First-principles data

Ba7Ti2Nb4O21 (R-3m) by r²SCAN -> theoretical density 6.14 g/cm³, decomposition energy (negative if stable) 1 meV atom⁻¹, cohesion energy 6.47 eV per atom
Ni4SiB (Pnma) by r²SCAN -> theoretical density 7.81 g/cm³, decomposition energy (negative if stable) 24 meV atom⁻¹, cohesion energy 5.31 eV per atom, N(EF) 0.49 per eV per atom
ZrBi (Cmcm) by r²SCAN -> theoretical density 9.82 g/cm³, decomposition energy (negative if stable) -50 meV atom⁻¹, cohesion energy 4.45 eV per atom, N(EF) 0.63 per eV per atom
Cu5Ge2 (Cmcm) by r²SCAN -> theoretical density 8.30 g/cm³, decomposition energy (negative if stable) 68 meV atom⁻¹, cohesion energy 3.82 eV per atom, N(EF) 0.34 per eV per atom
Pu2ZnGa3 (P6/mmm) by r²SCAN -> theoretical density 10.39 g/cm³, decomposition energy (negative if stable) 3 meV atom⁻¹, cohesion energy 3.25 eV per atom, N(EF) 1.08 per eV per atom
Mg2RuSi2 (C2/m) by r²SCAN -> theoretical density 4.17 g/cm³, cohesion energy 4.13 eV per atom, N(EF) 0.333 per eV per atom
SrAu2O4 (I41/a) by r²SCAN -> theoretical density 9.21 g/cm³, decomposition energy (negative if stable) -220 meV atom⁻¹, cohesion energy 4.10 eV per atom
Cu2ZnSiSe3S (Cm) by r²SCAN -> theoretical density 5.02 g/cm³, decomposition energy (negative if stable) 10 meV atom⁻¹, cohesion energy 3.59 eV per atom
NaLaZr2O6 (Imm2) by r2SCAN+rVV10 -> theoretical density 5.45 g/cm³, decomposition energy (negative if stable) 44 meV atom⁻¹, cohesion energy 6.94 eV per atom
O'3-sodium nickel dioxide (C2/m) by r2SCAN+U -> theoretical density 4.80 g/cm³, decomposition energy (negative if stable) -28 meV atom⁻¹; vs measured: density = 4.72 g/cm³ (monoclinic low-temperature form)
UN2 (Fm-3m) by r²SCAN -> theoretical density 12.12 g/cm³, decomposition energy (negative if stable) -37 meV atom⁻¹, cohesion energy 6.57 eV per atom; vs measured: density = 11.73 g/cm³ (face-centred cubic)
L21 MgNi2Sn by r²SCAN -> theoretical density 7.59 g/cm³, decomposition energy (negative if stable) 14 meV atom⁻¹, cohesion energy 3.78 eV per atom, N(EF) 0.48 per eV per atom
Na2La2TiW2O12 (R-3), no spin by r²SCAN -> theoretical density 6.48 g/cm³, cohesion energy 6.35 eV per atom
Mg2MnPd6 (P42/mnm) by r²SCAN -> theoretical density 9.04 g/cm³, decomposition energy (negative if stable) 20 meV atom⁻¹, cohesion energy 3.99 eV per atom, N(EF) 0.34 per eV per atom
ZnGaAlS4 (I-4) by r²SCAN -> theoretical density 3.29 g/cm³, decomposition energy (negative if stable) 3 meV atom⁻¹, cohesion energy 3.86 eV per atom
AgCdAlTe3 (I-42d) by r2SCAN+rVV10 -> theoretical density 5.50 g/cm³, decomposition energy (negative if stable) 6 meV atom⁻¹, cohesion energy 3.04 eV per atom